Simulation summary

Task: estimate the DFT (r2SCAN) result for Fe3ReO8 (C2).
Answer: magnetic moment 0.00 μB per atom

Task: estimate the r²SCAN+rVV10 result for VS2 (I-4m2).
Answer: formation energy -1.00 eV per atom

Task: estimate the r²SCAN+rVV10 result for the titanium tantalum sulfide Ti2TaS5 (P63/mmc, #194).
Answer: volume 18.7 Å³ per atom

Task: estimate the DFT (r2SCAN) result for the titanium chromium nitride Ti3CrN (Pm-3m, #221).
Answer: bulk modulus 160 GPa

Q: What does DFT (r2SCAN) give for the Ti-Cr-Ga compound Ti15CrGa8 (P-6m2, #187)?
A: The bulk modulus is 119 GPa.

Task: estimate the DFT (r2SCAN) result for the Zr-Mo-Mn compound ZrMoMn (Imma, #74).
Answer: largest atomic moment 2.75 μB, magnetisation 0.00 T, size of the spin polarisation at Fermi level 0.00 % and lead of parallel spins over the best other order -74 meV per magnetic atom

Task: estimate the DFT (r2SCAN) result for L12 Mn3Ir.
Answer: volume 13.9 Å³ per atom

Task: estimate the DFT (r2SCAN) result for the niobium manganese silicide NbMnSi (Pnma, #62).
Answer: magnetic moment 0.71 μB per atom